Computed values

PBEsol gives PbGeZr2O6 (P4/mmm, no. 123) a density of 6.656 g/cm³, a mean distance to the nearest neighbour of 2.219 Å, a lattice constant a of 4.115 Å, a lattice constant c of 8.226 Å and a mean distance from the Zr site to its 6 nearest neighbours of 2.057 Å.
PBE gives Al4O5 (Cmcm, no. 63) a density of 3.499 g/cm³, a mean distance to the nearest neighbour of 1.878 Å, a lattice constant a of 2.806 Å, a lattice constant b of 10.28 Å, a lattice constant c of 12.37 Å and a mean distance from the Al site to its first shell of neighbours of 2.067 Å.